First-principles data

Calculations on interstitial O near the interface of amorphous Al2O3 on amorphous InGa3Zn2O8 (6.4 Å into the amorphous InGa3Zn2O8 from interface 2, bonded to 1 O at charge +2, bonded to 1 Ga + 2 In + 1 Zn at charge -2) with r2SCAN (remark: one site in one model; shallow levels aren't counted; the defect moves or rebonds away from this site) yield a stable defect charge at EF − EV = 0, with EV that of a-InGa₃Zn₂O₈ of 2 e and a stable charge q with the Fermi energy at the amorphous InGa₃Zn₂O₈ conduction-band edge of -2 e.

With r2SCAN, we obtain for oxygen vacancy near the a-HfO₂/a-InGa₃Zn₂O₈ interface (z = 6.3 Å into a-InGa₃Zn₂O₈ (z = 0 at interface 1), bonding neighbors: 2 Ga, 1 In) (remark: one site in one model; shallow levels aren't counted; a nearby site is lower; a lower state of another sort isn't counted; a lower structure may be missing) a stable defect charge at EF − EV = 0, with EV that of a-InGa₃Zn₂O₈ of 2 e and a stable charge q with the Fermi energy at the amorphous InGa₃Zn₂O₈ conduction-band edge of 0.00 e.